Computed values

Si, Ag on a lattice site, charge -2, spin 1/2, about C1 symmetry, nucleus: Si with 4 Si at 2.36 to 2.37 Å, 7.64 Å from the atom with the most spin by DD-PBE0 on HSE06 geometries (remark: the isotropic part lacks core polarization) -> isotropic ²⁹Si hyperfine parameter A_iso -30.2 MHz, axial component b of the ²⁹Si hyperfine tensor (A∥ = a + 2b) -3.35 MHz
beta-Si3N4 (space group P63/m), Au on Si's site, charge +1, spin 1, about C1 symmetry, nucleus: Si with 4 N at 1.70 to 1.77 Å, 1.77 Å from the atom with the most spin by HSE06 (remark: the isotropic part lacks core polarization) -> isotropic ²⁹Si hyperfine parameter A_iso 8.96 MHz, axial component b of the ²⁹Si hyperfine tensor (A∥ = a + 2b) -0.28 MHz
alpha-quartz SiO2 (space group P3221), C on Si's site next to interstitial O, charge +1, spin 1/2, about C1 symmetry, nucleus: Si with 4 O at 1.61 to 1.62 Å, 3.75 Å from the atom with the most spin by DD-PBE0 on HSE06 geometries (remark: the isotropic part lacks core polarization) -> isotropic ²⁹Si hyperfine parameter A_iso -0.36 MHz, axial component b of the ²⁹Si hyperfine tensor (A∥ = a + 2b) -0.29 MHz
4H-SiC (space group P63mc), interstitial Ti, 4H polytype, charge +1, spin 3/2, about C3v symmetry, nucleus: Si with 4 C at 1.86 to 1.97 Å and 1 Ti at 2.47 Å, 2.47 Å from the atom with the most spin, mean of 3 alike by r2SCAN on HSE06 geometries (remark: the isotropic part lacks core polarization) -> isotropic ²⁹Si hyperfine parameter A_iso 7.82 MHz, axial component b of the ²⁹Si hyperfine tensor (A∥ = a + 2b) 0.35 MHz